DFT results

1. amorphous MoO3 with 4.1 OH/nm² (model of the native oxide on Mo), reaction Ru(EtCp)2 → C14H17Ru* + H* (by C-H scission; Ru(EtCp)2 = bis(ethylcyclopentadienyl)ruthenium) at a full inhibitor layer of butanethiol (bound by BuSH + OH* → C4H9S* + H2O; 4.1 per nm²), 1.46 nm² cell: optB88-vdW//r2SCAN+rVV10 (remark: not checked against measurements; a higher saddle may lie on the way; a surface atom is drawn up, over an unknown barrier; from a constrained structure, not a true saddle; its electronic state is in doubt; one patch of a glass that a learned potential made) TS energy relative to separated reactants 1.34 eV, activation barrier relative to the adsorbed state 2.55 eV, inhibitor-induced shift in transition-state energy (inhibited minus uninhibited surface, each at its best site) 1.47 eV